Q: What does DFT-PBEsol give for Ti4Ru2C3N3 (Pm)?
A: The mean bond length at the Ru site for 6-fold coordination is 2.138 Å.